{"formula": "oxidative addition reaction Rh(CH2CHCH2)(CO)2 + HBr → RhH(CH2CHCH2)Br(CO)2 in the gas phase", "xc": "ωB97X-D3(BJ)", "remark": "the path may end in a higher isomer of the product", "interatomic distance of the former Br–H bond in the product [Å]": 4.12, "product Mayer bond order for the broken bromine–hydrogen bond": 0.07, "distance between the newly bonded Rh and Br atoms in the product [Å]": 2.57, "product Mayer bond order for the newly created Rh–Br bond": 0.80, "distance between the newly bonded Rh and H atoms in the product [Å]": 1.55, "product Mayer bond order for the newly created Rh–H bond": 0.83}
{"formula": "reactant complex of the gas-phase oxidative addition IrCp(CO) + HBr → IrHCpBr(CO)", "case": "S = 1", "xc": "ωB97X-D3(BJ)", "Br-H bond length (bond that breaks during the reaction) [Å]": 1.68, "MBO(Br–H) for the bond broken during the reaction": 0.50, "separation of the iridium and bromine atoms between which the reaction forms a bond [Å]": 3.30, "Mayer bond order for the iridium–bromine bond established in the course of the reaction": 0.18, "separation of the iridium and hydrogen atoms between which the reaction forms a bond [Å]": 1.75, "Mayer bond order for the iridium–hydrogen bond established in the course of the reaction": 0.46}
{"formula": "oxidative addition (OA) saddle point of the gas-phase reaction Mo(CO)5 + HBr → MoHBr(CO)5", "case": "reaction step 2 of 2 on the singlet potential energy surface", "xc": "ωB97X-D3(BJ)", "Br-H bond length (bond that breaks during the reaction) [Å]": 1.80, "MBO(Br–H) for the bond broken during the reaction": 0.36, "separation of the molybdenum and bromine atoms between which the reaction forms a bond [Å]": 2.68, "Mayer bond order for the molybdenum–bromine bond established in the course of the reaction": 0.67, "separation of the molybdenum and hydrogen atoms between which the reaction forms a bond [Å]": 1.77, "Mayer bond order for the molybdenum–hydrogen bond established in the course of the reaction": 0.47}